- copper [Fm-3m], ordered substitutional alloy with Pb occupying 1/16 of the Cu sites, neutral Cu15Pb cell with Im-3m symmetry, [110] tension, lateral contraction and shears free to relax: r2SCAN meta-GGA Cauchy stress at 1% tensile strain 1.12 GPa, Cauchy stress at 2.5% tensile strain 2.39 GPa, Cauchy stress at 5% tensile strain 3.52 GPa, Cauchy stress at 6.2% tensile strain 3.71 GPa, Cauchy stress at 6.8% tensile strain 3.76 GPa, Cauchy stress at 7.5% tensile strain 3.70 GPa